## Sr3Ta2TiO9 (space group P-3m1)
r2SCAN meta-GGA results
a: 5.648 Å
cell parameter along the c axis: 6.921 Å

## KBaTa2O6 (space group I4/mmm)
r2SCAN meta-GGA results
a: 5.717 Å
cell parameter along the c axis: 8.083 Å

## In5GaAsSb5 (space group P3m1)
r2SCAN meta-GGA results
a: 4.524 Å
cell parameter along the c axis: 22.39 Å

## silicon(IV) sulfide (space group P2_1/c), bismuth at the silicon position, 1 in every 12 substituted
r²SCAN+D3(BJ) results
a: 6.327 Å
cell length b: 7.798 Å
cell parameter along the c axis: 5.950 Å
average bond length at the dopant site (4 nearest neighbors): 2.585 Å
per-atom volume change ΔV/V_0: 4.060 %

## NbIr2 (space group I4_1/amd)
r2SCAN meta-GGA results
a: 3.900 Å
cell parameter along the c axis: 24.11 Å
density: 17.29 g cm⁻³
average nearest-neighbor distance: 2.724 Å
shortest interatomic distance: 2.707 Å

## MnFe7 (space group I4/mmm), chromium at the manganese position, 1 in every 4 substituted
r2SCAN meta-GGA results
remark: doubtful
a: 4.022 Å
cell parameter along the c axis: 11.44 Å
average bond length at the dopant site (8 nearest neighbors): 2.491 Å
per-atom volume change ΔV/V_0: 0.447 %

## Zr2Pd9Al (space group P4/mmm)
r2SCAN meta-GGA results
a: 3.969 Å
cell parameter along the c axis: 11.80 Å

## tellurium (space group Pm-3m), substitutional indium, 1 in every 64 substituted
r2SCAN meta-GGA results
a: 3.188 Å
per-atom volume change ΔV/V_0: -0.248 %